| formula | symmetry | system | theory | remark | result |
|---|---|---|---|---|---|
| the reaction cyclo[CH(SiH)CHCHCHCH]* → (Cp)* + SiH* on Co/Si-terminated CoSi(100) | - | - | rev-vdW-DF2 | - | transition-state Si–C bond length for the bond being broken 2.43 angstrom; transition-state imaginary-mode wavenumber with immobile slab atoms, sign dropped 219 cm-1; net Bader charge on the adsorbate in the activated complex -0.25 e; zero-point energy correction to the forward activation energy -0.04 eV |
| amorphous Al2O3 bearing 7.2 OH groups per square nanometer | - | N atom (bonded to H and 2 C, and to Al of the surface) of intact adsorbed HNEtMe, coverage 0.90 per nm² | PBEsol ΔSCF on r2SCAN+rVV10 geometries | one small patch, and a learned potential made the glass; the surface is metastable, as it has a lower form | N 1s BE (vs. E_vac of the adsorbate-free surface, one-point calibration to experiment) 405.62 eV |
| diffusion of the Ti self-interstitial along the (131) twin boundary in C54 TiSi2 | - | with a the shortest axis and c the longest | r2SCAN | not checked against measurements; a path might leave an antisite behind | migration energy barrier in the [10-1] direction 1.77 eV |
| gaseous AlH3(OH2) | - | name: aquatrihydridoaluminium | B2GP-PLYP-D3(BJ)//ωB97X-D3(BJ) | not checked against measurements | IP_vert 10.20 eV; adiabatic ionization potential 8.97 eV |
| bare Ru(0001) | - | C atom (in C4H10NSi; bonded to 2 H, N and C; one of 2 alike) of reacted SiH3(NEt2) (split into C4H10NSi (on Ru) and 3 × H (on Ru)), coverage 0.99 per nm² | RPBE ΔSCF on r2SCAN+rVV10 geometries | its lab check passed, but had no case like this; other products may be lower | C 1s binding energy (referenced to the Fermi level, calibrated to one measured line) 285.34 eV |
| gas-phase dissociative ionization e⁻ + MoO2(OMe) → MoO(OMe) + O⁺ + 2 e⁻ | - | - | r2SCAN-D4//ωB97X-D3(BJ) | not checked against measurements | 0 K thermochemical threshold energy 20.23 eV |
| non-crystalline In-Zn oxide of metal composition In:Zn = 1:3 | - | O atom (bonded to 2 In and 2 Zn; 3.19 Å from the defect) at interstitial H (charge -1; as a hydroxyl; nearest metals In at 2.4 Å, Zn at 2.5 Å, Zn at 2.6 Å, Zn at 2.8 Å and Zn at 2.9 Å) | r2SCAN | such values missed their lab check; a learned potential made the glass; it may ionize in a larger cell; metals trap two of the electrons, and in HSE06 such forms are almost never as stable as charge +1; includes a lasting rearrangement of the glass | ¹⁷O quadrupolar coupling constant C_Q 1.76 MHz; EFG tensor asymmetry 0.53 |
| 4H-CSi | P63mc | carbon interstitial paired with a carbon interstitial (C_i–C_i), 4H polytype, charge 0, Cs symmetry | PBEsol at r2SCAN's lattice | - | minimum C-C bond distance at the defect site 1.362 angstrom |
| α-cristobalite SiO2(101) with 4.9 single silanols per nm² | - | etch step F2(g) → F (near the surface, with no covalent bond to it) + F (on the site's own Si), with none of the surface's bonds parted, where F isn't free, but shares its unpaired electron with O, 2.1 Å away (the first reaction of F2 near the Si-O back bond of (*O)3SiF), 1.63 nm² cell | r2SCAN+rVV10 | this method missed its lab check on barriers; a lower path may exist; a spin crossing wasn't calculated; another bond may react more easily | activation barrier relative to the adsorbed state 1.23 eV; energy of the TS referenced to the separated reactants 1.04 eV; highest overall barrier between any state and a later state on the energy profile 1.23 eV |
| amorphous InGaZnO4 of low density (4.75 g/cm³) | - | O atom (neighbours Ga at 1.80 Å (which has 4 O), Zn at 1.90 Å (4 O), Zn at 2.01 Å (4 O); 1.72 Å from the defect) at an O vacancy (charge +2; the missing O was bonded to 1 In, 1 Ga and 1 Zn; nearest metals Zn at 1.7 Å, In at 2.3 Å, Ga at 2.3 Å, Ga at 3.3 Å and Zn at 3.5 Å), 1 eV broadening, energy scale calibrated to ZnO's measured peak | r2SCAN with half a core hole | not checked against measurements; a learned potential made the glass | O K-edge XANES peak cross-section (only peak) 1.52 Mb |
| the reaction AlCpCl* → Al(Cp)* + Cl* on Al-terminated θ-CuAl2(001) | - | - | harmonic transition-state theory on RPBE//rev-vdW-DF2 | - | log10 of the forward rate constant in s⁻¹ at 200 °C 1.8; log10 of the forward rate constant in s⁻¹ at 300 °C 3.4; log10 of the forward rate constant in s⁻¹ at 400 °C 4.5; 300 °C reverse rate constant per site at unit coverages, log10(k/s⁻¹) 2.8 |
| pristine m-HfO2(-111) | - | ordered monolayer of the amine C8H19N (R-NH2 → RNH2*, R = octyl), 2.29 molecules per nm², 1 per cell | rev-vdW-DF2 | - | number of gauche defects in the chains 0 per cell; mean number of surface anchoring bonds 1 per molecule; bond length between the molecule's anchoring N atom and the substrate Hf 2.36 angstrom |
| Ti-doped InGaZnO4 (R3m, 11.1% of Ga sites substituted, 1.4×10²¹ cm⁻³) | - | crystal with Ga and Zn in separate layers, periodic array of neutral dopants, at the undoped r2SCAN lattice, no spin-orbit coupling | HSE06 on r2SCAN geometries | not checked against measurements | Fermi level relative to the conduction band minimum in the rigid-band model of the undoped host with the same number of electrons 1.329 eV; rigid-band density of states at the Fermi level of the undoped host at the same electron concentration 2e+21 per eV per cm³ |
| single-atom In on a free-standing graphene monolayer with a C divacancy | - | - | r2SCAN+rVV10 | not checked against measurements; a trap on the path costs more to leave; leaving the opening costs more | permeation barrier across the sheet, referenced to the landing site 0.50 eV |
| non-crystalline In-Ga oxide of metal composition In:Ga = 1:1 | - | O atom (bonded to 3 In and 1 Ga; 3.51 Å from the defect) at an O vacancy holding one H (charge -1; as H on metal; the missing O was bonded to 3 In and 1 Ga; nearest metals Ga at 1.7 Å, In at 1.8 Å, In at 2.5 Å, Ga at 3.6 Å and Ga at 3.7 Å) | r2SCAN | such values missed their lab check; a learned potential made the glass; metals trap two of the electrons, and in HSE06 such forms are almost never as stable as charge +1; the sign means little, as η is near 1 | ¹⁷O quadrupolar coupling constant C_Q 1.57 MHz; EFG tensor asymmetry 0.92 |
| an adlayer of acac on Sc/Si-terminated ScSi(010) (axes c < a < b) | - | 1.6 nm² cell, acac: acetylacetonate | rev-vdW-DF2 | not checked against measurements; the program warned about an electronic state | adlayer formation energy per adsorbate at 3.8 nm⁻², from CH4(g), H2O(g) and H2(g) 2.59 eV |